N in place of one Si atom 5.1 Å below the Si-terminated C49-TiSi2(021) surface, axes a < c < b, N relaxes off the site by r²SCAN+rVV10 on rescaled rev-vdW-DF2 geometries (remark: the same calculation in rev-vdW-DF2 missed its lab check on pure metals; the real surface would probably be partly covered by its own adatoms) => substitution energy of N for Si (N referenced to gas-phase NH3 minus 3/2 H2, Si to solid Si) 2.99 eV
Ti in place of one Mo atom 1.2 Å below the Si-terminated hexagonal MoSi2(10-11) surface by RPBE on rescaled rev-vdW-DF2 geometries (remark: the same calculation in rev-vdW-DF2 missed its lab check on pure metals) => ΔE_sub (Ti from Ti(s), Mo to Mo(s)) -0.14 eV, E_segr from a like site at 4.6 Å depth to this site (negative if exothermic) 0.08 eV
one N dopant at a first-layer Ru lattice site of the Ru(10-11) slab, nitrogen relaxes away from the ideal site by BEEF-vdW on rescaled rev-vdW-DF2 geometries (remark: the same calculation in rev-vdW-DF2 missed its lab check on pure metals) => substitution energy of N for Ru (N referenced to gas-phase NH3 minus 3/2 H2, Ru to solid Ru) 1.06 eV, E_segr from a like site at 4.4 Å depth to this site (negative if exothermic) -3.11 eV
single manganese solute atom on a substitutional site 2.1 Å below the (110) surface of molybdenum by r²SCAN+rVV10 on rescaled rev-vdW-DF2 geometries (remark: the same calculation in rev-vdW-DF2 missed its lab check on pure metals) => Mn-for-Mo replacement energy relative to a single Mn atom in vacuum and solid Mo -3.08 eV, E_segr from a like site at 4.4 Å depth to this site (negative if exothermic) -0.02 eV
Pt in place of one Ir atom 3.5 Å below the Si-terminated IrSi(011) surface, axes b < a < c by rev-vdW-DF2 (remark: this method missed its lab check on pure metals) => ΔE_sub (Pt from Pt(s), Ir to Ir(s)) -0.31 eV
one ruthenium atom incorporated on the nickel sublattice of NiSi at 1.6 Å below the Ni/Si-terminated (010) face, b < a < c setting by rev-vdW-DF2 (remark: this method missed its lab check on pure metals) => substitution energy ΔE_sub (Ru source: solid Ru, Ni sink: bulk ferromagnetic Ni) 0.11 eV, E_segr from a like site at 5.0 Å depth to this site (negative if exothermic) -0.02 eV
Zn substituting for one Rh atom 0.7 Å beneath the stepped Rh(211) surface by RPBE on rescaled rev-vdW-DF2 geometries (remark: the same calculation in rev-vdW-DF2 missed its lab check on pure metals) => ΔE_sub (Zn from Zn(s), Rh to Rh(s)) -1.06 eV, E_segr from a like site at 4.5 Å depth to this site (negative if exothermic) -0.71 eV
one C dopant at a first-layer W lattice site of the W(110) slab, carbon relaxes away from the ideal site by rev-vdW-DF2 (remark: this method missed its lab check on pure metals) => substitution energy E_subst with CH4 gas minus 2 H2 as the C source and solid W as the W sink 2.51 eV, E_segr from a like site at 4.4 Å depth to this site (negative if exothermic) -1.63 eV